Calculated properties

At the r²SCAN level, 2H-gallium arsenide shows a density of 5.28 g cm⁻³ and a signed distance to the hull of all other phases (positive above) of 11 meV atom⁻¹. Measurements on GaAs (zincblende, F-43m) find a density of 5.3 g/cm³ (300 K).

At the r²SCAN level, Se<sub>6</sub>S<sub>2</sub> in P2<sub>1</sub>/c shows a density of 3.50 g cm⁻³, a signed distance to the hull of all other phases (positive above) of 12 meV atom⁻¹ and a cohesive energy (E<sub>coh</sub>) of 2.62 eV atom⁻¹.

At the r²SCAN level, KBaTlGe in F-43m shows a density of 5.55 g cm⁻³, a signed distance to the hull of all other phases (positive above) of 219 meV atom⁻¹, a cohesive energy (E<sub>coh</sub>) of 2.45 eV atom⁻¹ and a density of states at the Fermi energy of 0.09 per eV per atom.

At the r²SCAN level, Sc<sub>4</sub>Si<sub>3</sub> in I-43d shows a density of 3.20 g cm⁻³, a signed distance to the hull of all other phases (positive above) of 63 meV atom⁻¹, a cohesive energy (E<sub>coh</sub>) of 5.07 eV atom⁻¹ and a density of states at the Fermi energy of 0.13 per eV per atom.

According to r²SCAN, Ca<sub>2</sub>Al<sub>3</sub>Si<sub>5</sub> in Pm has a density of 2.42 g cm⁻³, a signed distance to the hull of all other phases (positive above) of 68 meV atom⁻¹, a cohesive energy (E<sub>coh</sub>) of 4.09 eV atom⁻¹ and a density of states at the Fermi energy of 0.18 per eV per atom.

According to GGA-PBEsol, TaNb<sub>2</sub>Ga in P4<sub>2</sub>/mmc has a density of 10.77 g cm⁻³, a signed distance to the hull of all other phases (positive above) of 75 meV atom⁻¹ and a density of states at the Fermi energy of 1.43 per eV per atom.

According to r²SCAN, YScH in P6<sub>3</sub>/mmc has a density of 3.69 g cm⁻³, a signed distance to the hull of all other phases (positive above) of 71 meV atom⁻¹, a cohesive energy (E<sub>coh</sub>) of 3.82 eV atom⁻¹ and a density of states at the Fermi energy of 0.72 per eV per atom.

According to r2SCAN+rVV10, Cs<sub>3</sub>AsTe<sub>4</sub> in Pnma has a density of 4.54 g cm⁻³, a signed distance to the hull of all other phases (positive above) of 39 meV atom⁻¹ and a cohesive energy (E<sub>coh</sub>) of 2.73 eV atom⁻¹.